DFT results

orthorhombic Ru2YCP [Cmcm, #63] was studied in DFT-r2SCAN, where its 11 component of the elastic stiffness tensor in Voigt notation equals 274 GPa, its 12 component of the elastic stiffness tensor in Voigt notation equals 155 GPa, its 13 component of the elastic stiffness tensor in Voigt notation equals 130 GPa, its 22 component of the elastic stiffness tensor in Voigt notation equals 379 GPa, its 23 component of the elastic stiffness tensor in Voigt notation equals 136 GPa and its 33 component of the elastic stiffness tensor in Voigt notation equals 356 GPa. Within DFT-r2SCAN, orthorhombic Sn6NiEr2 [Cmmm, #65] is found to have a 11 component of the elastic stiffness tensor in Voigt notation of 141 GPa, a 12 component of the elastic stiffness tensor in Voigt notation of 37.8 GPa, a 13 component of the elastic stiffness tensor in Voigt notation of 60.1 GPa, a 22 component of the elastic stiffness tensor in Voigt notation of 112 GPa, a 23 component of the elastic stiffness tensor in Voigt notation of 37.5 GPa and a 33 component of the elastic stiffness tensor in Voigt notation of 125 GPa. Within DFT-r2SCAN, tetragonal In2AgY [I4/mmm, #139] is found to have a 11 component of the elastic stiffness tensor in Voigt notation of 118 GPa, a 12 component of the elastic stiffness tensor in Voigt notation of 36.0 GPa, a 13 component of the elastic stiffness tensor in Voigt notation of 52.8 GPa, a 33 component of the elastic stiffness tensor in Voigt notation of 98.1 GPa, a 44 component of the elastic stiffness tensor in Voigt notation of 49.5 GPa and a 66 component of the elastic stiffness tensor in Voigt notation of 26.4 GPa. tetragonal Al4Ru5Hf [P4/mmm, #123] was studied in DFT-r2SCAN, where its 11 component of the elastic stiffness tensor in Voigt notation equals 352 GPa, its 12 component of the elastic stiffness tensor in Voigt notation equals 144 GPa, its 13 component of the elastic stiffness tensor in Voigt notation equals 146 GPa, its 33 component of the elastic stiffness tensor in Voigt notation equals 371 GPa, its 44 component of the elastic stiffness tensor in Voigt notation equals 104 GPa and its 66 component of the elastic stiffness tensor in Voigt notation equals 114 GPa. Within DFT-r2SCAN, orthorhombic Al6Mn6Zr [Imm2, #44] is found to have a 44 component of the elastic stiffness tensor in Voigt notation of 83.7 GPa, a 55 component of the elastic stiffness tensor in Voigt notation of 76.0 GPa and a 66 component of the elastic stiffness tensor in Voigt notation of 73.6 GPa. monoclinic NbTi3B4 [Pm, #6] was studied in DFT-r2SCAN, where its 44 component of the elastic stiffness tensor in Voigt notation equals 240 GPa, its 55 component of the elastic stiffness tensor in Voigt notation equals 190 GPa, its 66 component of the elastic stiffness tensor in Voigt notation equals 211 GPa, its 15 component of the elastic stiffness tensor in Voigt notation equals 1.1 GPa, its 25 component of the elastic stiffness tensor in Voigt notation equals -4.6 GPa and its 35 component of the elastic stiffness tensor in Voigt notation equals -6.5 GPa. tetragonal Ga3Cu4PtY2 [P-4m2, #115] was studied in DFT-r2SCAN, where its 11 component of the elastic stiffness tensor in Voigt notation equals 134 GPa, its 12 component of the elastic stiffness tensor in Voigt notation equals 91.7 GPa, its 13 component of the elastic stiffness tensor in Voigt notation equals 107 GPa, its 33 component of the elastic stiffness tensor in Voigt notation equals 155 GPa, its 44 component of the elastic stiffness tensor in Voigt notation equals 34.6 GPa and its 66 component of the elastic stiffness tensor in Voigt notation equals 38.3 GPa. orthorhombic NbNi2BO6 [Pnma, #62] was studied in r2SCAN+U, where its 11 component of the elastic stiffness tensor in Voigt notation equals 328 GPa, its 12 component of the elastic stiffness tensor in Voigt notation equals 126 GPa, its 13 component of the elastic stiffness tensor in Voigt notation equals 149 GPa, its 22 component of the elastic stiffness tensor in Voigt notation equals 288 GPa, its 23 component of the elastic stiffness tensor in Voigt notation equals 127 GPa and its 33 component of the elastic stiffness tensor in Voigt notation equals 330 GPa.